Computed values

| compound | space group | case | method | remark | result |
|---|---|---|---|---|---|
| K<sub>4</sub>Ti<sub>3</sub>S<sub>14</sub> | C2/c, #15 | (11-1) facet, top layer K, then S, from the bulk band edges | HSE | - | ionization potential (IP) 4.34 eV |
| monoclinic HfO2 | P21/c | C on O's site next to F on O's site | HSE | - | binding energy of the complex ((C<sub>O</sub>–F<sub>O</sub>)<sup>4+</sup> from C<sub>O</sub><sup>3+</sup> + F<sub>O</sub><sup>+</sup>, positive means attraction) -0.53 eV; binding energy of the complex ((C<sub>O</sub>–F<sub>O</sub>)<sup>2+</sup> from C<sub>O</sub><sup>+</sup> + F<sub>O</sub><sup>+</sup>, positive means attraction) 0.04 eV; binding energy of the complex ((C<sub>O</sub>–F<sub>O</sub>)<sup>-</sup> from C<sub>O</sub><sup>2-</sup> + F<sub>O</sub><sup>+</sup>, positive means attraction) 0.75 eV |
| HfV2O7 | Pa-3 | Nb on Hf's site | r2SCAN with HSE06 band edges | further charges may be stable | unpaired-spin count for q = +1 0.00; unpaired-spin count for q = 0 1 |
| ScInSe<sub>2</sub> | R3m, #160 | Se<sub>In</sub> | r2SCAN+rVV10 with HSE06 band edges | - | ε(0/-) − E<sub>v</sub> 0.00 eV; E<sub>c</sub> − ε(0/-) 0.39 eV |
| AgMoO2(PO4) | P21/c | interstitial O | r2SCAN with HSE06 band edges | - | zero-phonon line for electron capture in charge state +1 2.40 eV; relaxation energy for electron capture in charge state +1 1.00 eV; mean phonon energy of the q → q − 1 electron-capture transition with q = +1 66 meV; classical barrier for nonradiative electron capture in the +1 charge state 0.49 eV; free-to-bound emission peak (radiative electron capture, initial q = +1) 1.40 eV; spectral width of the emission at room temperature (e⁻ capture, initial q = +1) 0.65 eV |
| LiScO2 | I41/amd | Sc on Li's site | r2SCAN with HSE06 band edges | further charges may be stable | ZPL energy for hole capture by the +1 charge state 4.82 eV; Franck–Condon shift for hole capture at charge +1 0.80 eV; mean phonon energy of the q → q + 1 hole-capture transition with q = +1 71 meV; lower bound on the HR factor for hole capture at charge +1 11.2; classical activation barrier to radiationless hole capture at a centre of charge +1 5.08 eV; peak photon energy emitted if hole capture by the +1 charge state is radiative 4.03 eV |
| α-quartz SiO<sub>2</sub> | - | Hf<sub>Si</sub>-v<sub>O</sub> pair | r²SCAN | Hf_Si–v_O(+2) may not be converged | ε(2+/0) − E<sub>v</sub> 2.40 eV |
| BaY<sub>2</sub>O<sub>4</sub> | Fd-3m, #227 | (111) facet, top layer half a layer of Y, then Ba | r²SCAN | - | perpendicular relaxation of the outermost yttrium atoms away from the slab's central plane -0.30 Å |